DFT results

| Compound | Symmetry | System | Functional | Ionization energy [eV] |
|---|---|---|---|---|
| (11-20)-oriented MgTlO6I surface | P312 | d_slab = 7.8 Å | PBEsol | 7.2 |